DFT results

Compound	Space group	measured	Functional	Computed bandgap [eV]
tungstenite (WS2)	P6_3/mmc, #194	band gap 1.35 eV (2H, single crystal, 300 K, indirect, optical absorption)	HSE06	1.60